First-principles data

| Crystal | Space group | Functional | Result |
|---|---|---|---|
| SrZn5 | P6/mmm | r²SCAN | average second-order on-site IFC of Sr atoms 84 N/m; average second-order on-site IFC of Zn atoms 64 N/m |
| K2PdF6 | P-3m1 | r²SCAN | average second-order on-site IFC of K atoms 33 N/m; average second-order on-site IFC of Pd atoms 803 N/m; average second-order on-site IFC of F atoms 138 N/m |
| tetragonal Ag2MgSiTe4 | I-42m, #121 | r2SCAN+rVV10 | average second-order on-site IFC of Ag atoms 56 N/m; average second-order on-site IFC of Mg atoms 68 N/m; average second-order on-site IFC of Si atoms 172 N/m; average second-order on-site IFC of Te atoms 115 N/m |
| cubic Cr4CuGaSe8 | F-43m, #216 | r²SCAN | average second-order on-site IFC of Cu atoms 65 N/m; average second-order on-site IFC of Ga atoms 134 N/m; average second-order on-site IFC of Cr atoms 171 N/m; average second-order on-site IFC of Se atoms 139 N/m |
| rhombohedral Ag3Te3Y | R-3, #148 | r2SCAN+rVV10 | average second-order on-site IFC of Ag atoms 42 N/m; average second-order on-site IFC of Y atoms 79 N/m; average second-order on-site IFC of Te atoms 95 N/m |
| monoclinic HgS2Zn | Cm, #8 | r²SCAN | average second-order on-site IFC of Hg atoms 71 N/m; average second-order on-site IFC of Zn atoms 101 N/m; average second-order on-site IFC of S atoms 131 N/m |
| half-Heusler FeSbTa | F-43m, #216 | r²SCAN | average second-order on-site IFC of Ta atoms 242 N/m; average second-order on-site IFC of Fe atoms 251 N/m; average second-order on-site IFC of Sb atoms 237 N/m |
| α-O4Sr2V | I4/mmm, #139 | r2SCAN+U | average second-order on-site IFC of Sr atoms 124 N/m; average second-order on-site IFC of V atoms 353 N/m; average second-order on-site IFC of O atoms 163 N/m |